{"formula": "wurtzite GaN", "sg": "P63mc", "case": "Fe on Ga's site next to Sn on Ga's site, charge 0, spin 2, about Cs symmetry, nucleus: Fe with 4 N at 2.00 to 2.10 Å, part of the defect and with the most spin", "xc": "DD-PBE0 on HSE06 geometries", "remark": "transition-metal guests' couplings missed their lab check; the orbital term is left out, and may be large", "isotropic component of the ⁵⁷Fe A tensor [MHz]": -12.9, "anisotropic ⁵⁷Fe hyperfine coupling constant b (A∥ = a + 2b) [MHz]": 4.96}
{"formula": "monoclinic gallium oxide", "case": "Fe_Ga-Li_Ga associate, charge -2, spin 5/2, on the Ga site with 6 O at a mean 2.00 Å and the Ga site with 6 O at a mean 2.00 Å, about C1 symmetry, nucleus: Fe with 6 O at 1.86 to 2.24 Å, part of the defect and with the most spin", "xc": "r²SCAN on HSE06 geometries", "remark": "transition-metal guests' couplings missed their lab check; the orbital term is left out, and may be large", "isotropic component of the ⁵⁷Fe A tensor [MHz]": -16.6, "anisotropic ⁵⁷Fe hyperfine coupling constant b (A∥ = a + 2b) [MHz]": 0.13}
{"formula": "wurtzite AlN", "sg": "P63mc", "case": "Fe on Al's site, charge +1, spin 2, about C3v symmetry, nucleus: Fe with 4 N at 1.89 to 1.91 Å, part of the defect and with the most spin", "xc": "hybrid DFT (HSE06)", "remark": "transition-metal guests' couplings missed their lab check; the orbital term is left out, and may be large", "isotropic component of the ⁵⁷Fe A tensor [MHz]": -13.0, "anisotropic ⁵⁷Fe hyperfine coupling constant b (A∥ = a + 2b) [MHz]": -2.87}
{"formula": "diamond cubic silicon", "case": "Au_Si-Fe_i associate, charge -1, spin 2, about Cs symmetry, nucleus: Fe with 9 Si at 2.41 to 2.88 Å and 1 Au at 2.53 Å, part of the defect and with the most spin", "xc": "hybrid DFT (HSE06)", "remark": "transition-metal guests' couplings missed their lab check; the ground state is unsure; the orbital term is left out, and may be large", "isotropic component of the ⁵⁷Fe A tensor [MHz]": -6.15, "anisotropic ⁵⁷Fe hyperfine coupling constant b (A∥ = a + 2b) [MHz]": 2.10}
{"formula": "A-type lanthanum oxide", "case": "Fe_La, charge +1, spin 3, about Cs symmetry, nucleus: Fe with 4 O at 1.90 to 1.92 Å, part of the defect and with the most spin", "xc": "PBEsol on HSE06 geometries", "remark": "transition-metal guests' couplings missed their lab check; not a gapped ground state in this method; the orbital term is left out, and may be large", "isotropic component of the ⁵⁷Fe A tensor [MHz]": -9.61, "anisotropic ⁵⁷Fe hyperfine coupling constant b (A∥ = a + 2b) [MHz]": 0.05}